Calculated properties

Compound & Space group & Case & Theory & Result \\
\hline
niobium dioxide (NbO2) & #160 & - & r2SCAN & density of states within about 0.4 eV of the Fermi level 0.597 states/eV per atom \\
Hf2TiSe3Te3 & #156 & pressure: 2 GPa & HSE06+D3(BJ) & computed band gap 0.0 eV \\